First-principles data

[LDA] ordered Si0.5Ge2.5N4 in Pm, no. 6, +0.5% biaxial strain parallel to (001): calculated minimum direct energy gap = 2.598 eV